According to GGA-PBEsol, ordered Sn$_{0.625}$Ge$_{0.375}$O (I4mm) (cell parameters taken from Pb$_5$Ge$_3$O$_8$) has a calculated minimum direct band gap of 1.008 eV.
According to r²SCAN, barium iron platinum oxide (BaFePtO$_6$) (P$\bar{3}$1c) has a cell volume per atom of 14.4 Å³ per atom.
At the r²SCAN-L level, HfMnCoPt intermetallic (Pmmm) (-0.5% (001) biaxial strain) shows an electronic density of states near the Fermi level (within about 0.2 eV) of 0.473 states/eV per atom, an avg. Fermi velocity v$_F$ of 4.013 10⁵ m/s, a spin polarization near the Fermi level of -77.14 % and a highest spin moment of any atom of 3.281 μB.
At the r²SCAN level, Sr3Cd2SnGe (C2/m) shows a cell volume per atom of 32.1 Å³ per atom.
According to HSE12s, beryllium cobalt silicide (BeCo$_2$Si) (P4/mmm) (remark: without LO-TO splitting) has an ω$_{max}$(Γ) of 561 cm^-1.
According to vdW-DF3-opt2, Ti$_2$NbSn intermetallic (Cmcm) has an electronic density of states near the Fermi level (within about 0.2 eV) of 0.943 states/eV per atom.
According to GGA-PBEsol, Ga$_2$ScB$_2$N$_5$ (R3m) has a hole effective mass m$_h$* harmonically averaged over directions of 0.699 mₑ and an optical transition energy (median) of 7.479 eV.
According to r²SCAN, UCo$_3$ intermetallic (R$\bar{3}$m) has a cell volume per atom of 12.8 Å³ per atom.
According to r²SCAN, Si$_2$CN$_4$ (Aea2) (ε_[010] = +0.5%, uniaxial) has an E$_{strained}$ − E$_{unstrained}$ of 0.404 meV atom⁻¹ and an applied uniaxial stress (σ > 0 for tension) of 1.949 GPa.
According to r²SCAN, Pd$_3$Pt$_2$Ni$_3$ intermetallic (R3m) (cell parameters taken from Fe$_3$Pt$_2$Ni$_3$) has an electronic density of states near the Fermi level (within about 0.2 eV) of 0.662 states/eV per atom, a spin polarization near the Fermi level of -37.89 % and a highest spin moment of any atom of 1.002 μB.
At the GGA-PBEsol level, sodium ruthenium oxide (NaRuO$_3$) (R$\bar{3}$m) shows an E$_f$ of -1.22 eV/atom.
According to DFT-LDA, TiSi$_2$O$_6$ (C2) (remark: doubtful) has a conduction-band effective mass of 5.77 mₑ.
According to HSE, strontium nickel germanide (SrNi$_2$Ge$_2$) (I4/mmm) has an electronic density of states near the Fermi level (within about 0.4 eV) of 0.449 states/eV per atom.
At the MACE-MPA-0 (machine-learned potential) level, Sr$_2$Bi$_2$O$_2$S$_3$ (C2/m) (remark: without LO-TO splitting) shows an ω$_{max}$(Γ) of 576 cm^-1.
According to r²SCAN+rVV10, TiNb$_3$CN$_3$ (P3m1) has an electronic density of states near the Fermi level (within about 0.2 eV) of 0.421 states/eV per atom.
At the HSE level, potassium iron oxide (K$_6$Fe$_2$O$_5$) (Cm) shows a calculated electronic band gap of 2.76 eV.
At the r²SCAN level, InGa$_3$Sb$_2$As$_2$ (P3m1) shows a cell volume per atom of 27.3 Å³ per atom.
According to SCAN, YTeSe$_2$O (P4/nmm) has a calculated electronic band gap of 0.00 eV.
According to HSEsol, AlB2-type ZrB$_2$ (uniaxial strain ∥ [1$\bar{1}$00]: -3%, transverse dimensions constant) has an electronic density of states near the Fermi level (within about 0.2 eV) of 0.078 states/eV per atom, an E$_{strained}$ − E$_{unstrained}$ of 18.89 meV atom⁻¹ and an applied uniaxial stress (σ > 0 for tension) of -20.71 GPa.
According to GGA-PBEsol, UAu2Si2 (P4/nmm) (remark: not the ground state) has a magnetic moment of 0.52 μB/atom.
At the r²SCAN level, Ti$_7$Fe$_4$Co$_2$ intermetallic (C2/m) (at a pressure of 12 GPa) (remark: doubtful: it relaxed to a cell whose proportions differ from the given one's by over 8%) shows a calculated electronic band gap of 0.00 eV.
At the r²SCAN+D3(BJ) level, YRu$_2$Cd$_3$ intermetallic (P6/mmm) (at a pressure of 20 GPa) shows an electronic density of states near the Fermi level (within about 0.2 eV) of 0.785 states/eV per atom.
According to r²SCAN, Sc$_4$MoIr$_3$ intermetallic (I4/mmm) (remark: doubtful) has a spin polarization near the Fermi level of -50.38 % and a highest spin moment of any atom of 1.448 μB.
At the MACE-MPA-0 (machine-learned potential) level, Co$_3$Rh$_3$Pt$_2$ intermetallic (Pmm2) shows an E$_f$ of 0.00 eV/atom.